DFT results

In<sub>3</sub>Ga<sub>5</sub>P<sub>2</sub>As<sub>6</sub> [No. 1], point defect Si<sub>In</sub> (site 3 of 3), site fraction 1/6 by LDA → computed gap between the highest occupied and lowest unoccupied levels 0.000 eV
ZnV2O4 [R3m] by WC → computed gap between the highest occupied and lowest unoccupied levels 0.000 eV
Rb2NaErF6 [Fm-3m] by HSE → computed gap between the highest occupied and lowest unoccupied levels 6.469 eV, largest local magnetic moment (spin contribution) 2.937 Bohr magnetons
CsScHgF6 [P312], neutral Cs interstitial, 27-atom cell by evGW@r2SCAN → computed gap between the highest occupied and lowest unoccupied levels 3.836 eV